Calculated properties

Crystal & Space group & Case & Method & Remark & ⁸⁷Sr Fermi contact constant a [MHz] & ⁸⁷Sr anisotropic hyperfine coupling b (A∥ = a + 2b) [MHz] \\
\hline
wurtzite AlN & P6$_{3}$mc & Sr at the Al position, charge 0, spin 1/2, about Cs symmetry, nucleus: Sr with 5 N at 2.28 to 2.95 Å, part of the defect, 2.28 Å from the atom with the most spin & DD-PBE0 on HSE06 geometries & the isotropic part lacks core polarization & -8.09 & -15.5 \\
antiferrodistortive O$_{3}$SrTi & - & F at the O position complexed with Al at the Ti position, charge +1, spin 1/2, on the O site with 4 Sr and 2 Ti at a mean 2.49 Å, about C1 symmetry, nucleus: Sr with 11 O at 2.68 to 2.82 Å and 1 F at 2.94 Å, 2.72 Å from the atom with the most spin & PBEsol on HSE06 geometries & some of the distortion may be the host's own; the isotropic part lacks core polarization & 3.07 & 0.16 \\
monoclinic O$_{2}$Zr & P2$_{1}$/c & Sr at the Zr position complexed with Ge at the Zr position, charge -1, spin 1/2, about C1 symmetry, nucleus: Sr with 7 O at 2.29 to 2.57 Å, part of the defect, 4.45 Å from the atom with the most spin & DD-PBE0 on HSE06 geometries & this charge is never the stable one; the isotropic part lacks core polarization & -7.80 & -2.10 \\